First-principles data

r²SCAN on HSE06 geometries predicts that a vacancy of As next to a vacancy of Ga in zinc-blende GaAs (F-43m) (charge +1, spin 1/2, about Cs symmetry, nucleus: As with 4 Ga at 2.45 to 2.47 Å, 4.06 Å from the atom with the most spin) (remark: sensitive to the k-mesh; the isotropic part lacks core polarization; in a test radical the isotropic part was over 25% off the all-electron value) has a ⁷⁵As isotropic hyperfine coupling constant a_iso of 19.6 MHz and a ⁷⁵As anisotropic HFCC (A∥ − A_iso)/2 of 17.0 MHz.